Computed values

With r2SCAN, we obtain for an O atom (bonded to 1 Ga and 2 Zn; 3.39 Å from the defect) at interstitial H (charge -1; as H on metal; nearest metals Ga at 1.5 Å, Ga at 2.5 Å, Zn at 2.8 Å, Ga at 3.3 Å and Ga at 3.4 Å) in amorphous InGaZnO4 with a low mass density of 5.53 g cm⁻³ (remark: not checked against measurements; a learned potential made the glass; usually not the lowest form at this charge; includes a lasting rearrangement of the glass; without the cell's charged background, about 0.2 eV higher per unit of positive charge; with the core hole its sign may differ) an initial-state O 1s binding-energy shift (relative to its element's mean in the defect-free film) of -0.25 eV and an initial-state O 1s binding-energy shift (relative to the same atom without the defect) of -0.06 eV.